DFT results

With transition-state theory on r²SCAN+rVV10, we obtain for a defect-free freestanding 1H-MoSe₂ monolayer with one Ar atom on it (remark: not checked against measurements; rough, by a factor of ten or more; no tunnelling) a log10 of the rate of crossing the barrier through the sheet in s⁻¹ (per opening, from the gas at 1 bar, 25 °C) of -182.3, a log10 of the prefactor for crossing the barrier through the sheet in s⁻¹ (per opening, from the gas at 1 bar, 25 °C) of 5.0, a log10 of the rate of crossing the barrier through the sheet in s⁻¹ (per opening, from the gas at 1 bar, 400 °C) of -77.6 and a log10 of the prefactor for crossing the barrier through the sheet in s⁻¹ (per opening, from the gas at 1 bar, 400 °C) of 5.3.

With transition-state theory on r²SCAN+rVV10, we obtain for one CO molecule on free-standing monolayer h-BN with a six-atom hole (one ring) whose 6 rim atoms each carry one H (remark: not checked against measurements; rough, by a factor of ten or more; no tunnelling) a log10 of the rate of crossing the barrier through the sheet in s⁻¹ (per opening, from the gas at 1 bar, 25 °C) of -17.8, a log10 of the prefactor for crossing the barrier through the sheet in s⁻¹ (per opening, from the gas at 1 bar, 25 °C) of 4.2, a log10 of the rate of crossing the barrier through the sheet in s⁻¹ (per opening, from the gas at 1 bar, 400 °C) of -5.0 and a log10 of the prefactor for crossing the barrier through the sheet in s⁻¹ (per opening, from the gas at 1 bar, 400 °C) of 4.8.

With transition-state theory on RPBE-D3(0) on r²SCAN+rVV10 geometries, we obtain for a defect-free freestanding 1H-MoS₂ monolayer with one Ne atom on it (remark: not checked against measurements; rough, by a factor of ten or more; no tunnelling) a log10 of the rate of crossing the barrier through the sheet in s⁻¹ (per opening, from the gas at 1 bar, 25 °C) of -139.6 and a log10 of the rate of crossing the barrier through the sheet in s⁻¹ (per opening, from the gas at 1 bar, 400 °C) of -58.6.

With transition-state theory on rev-vdW-DF2, we obtain for a defect-free freestanding 1H-TaS₂ monolayer with one He atom on it (remark: not checked against measurements; rough, by a factor of ten or more; no tunnelling) a log10 of the rate of crossing the barrier through the sheet in s⁻¹ (per opening, from the gas at 1 bar, 25 °C) of -48.8, a log10 of the prefactor for crossing the barrier through the sheet in s⁻¹ (per opening, from the gas at 1 bar, 25 °C) of 5.8, a log10 of the rate of crossing the barrier through the sheet in s⁻¹ (per opening, from the gas at 1 bar, 400 °C) of -17.9 and a log10 of the prefactor for crossing the barrier through the sheet in s⁻¹ (per opening, from the gas at 1 bar, 400 °C) of 6.3.

With transition-state theory on HSE06-D3(BJ) on r²SCAN+rVV10 geometries, we obtain for one Ar atom on free-standing monolayer h-BN with a single N vacancy (the relaxed defect's two sides differ, and one is called the upper) (remark: not checked against measurements; rough, by a factor of ten or more; no tunnelling) a log10 of the rate of crossing the barrier through the sheet in s⁻¹ (per opening, from the gas at 1 bar, 25 °C) of -142.0 and a log10 of the rate of crossing the barrier through the sheet in s⁻¹ (per opening, from the gas at 1 bar, 400 °C) of -59.7.

Calculations on one H2 molecule on free-standing graphene with a divacancy with transition-state theory on rev-vdW-DF2 on r²SCAN+rVV10 geometries (remark: not checked against measurements; the molecule can also react with the sheet; rough, by a factor of ten or more; no tunnelling) yield a log10 of the rate of crossing the barrier through the sheet in s⁻¹ (per opening, from the gas at 1 bar, 25 °C) of -71.1 and a log10 of the rate of crossing the barrier through the sheet in s⁻¹ (per opening, from the gas at 1 bar, 400 °C) of -28.0.

With transition-state theory on HSE06-D3(BJ) on r²SCAN+rVV10 geometries, we obtain for one He atom on free-standing monolayer h-BN with a six-atom hole (one ring) whose 6 rim atoms each carry one H (remark: not checked against measurements; rough, by a factor of ten or more; no tunnelling) a log10 of the rate of crossing the barrier through the sheet in s⁻¹ (per opening, from the gas at 1 bar, 25 °C) of -2.0 and a log10 of the rate of crossing the barrier through the sheet in s⁻¹ (per opening, from the gas at 1 bar, 400 °C) of 3.1.

With transition-state theory on rev-vdW-DF2 on r²SCAN+rVV10 geometries, we obtain for one Ne atom on free-standing graphene with a six-atom hole (one ring) whose 6 rim atoms each carry one H (remark: not checked against measurements; rough, by a factor of ten or more; no tunnelling) a log10 of the rate of crossing the barrier through the sheet in s⁻¹ (per opening, from the gas at 1 bar, 25 °C) of -8.1 and a log10 of the rate of crossing the barrier through the sheet in s⁻¹ (per opening, from the gas at 1 bar, 400 °C) of 0.0.